DFT results

Q: What does r2SCAN+rVV10 give for IrSbSe₄ (#12) (at 600 K)?
A: The median velocity of phonons carrying heat along the worst-conducting direction is 0.78 km/s and the median heat-carrier lifetime in the least thermally conductive direction is 37 ps.

Q: What does r2SCAN+rVV10 give for MgSb₂S₄ (#12) (at 300 K)?
A: The median velocity of phonons carrying heat along the best-conducting direction is 2.0 km/s and the τ_median of heat carriers along the axis of largest κ is 8.1 ps.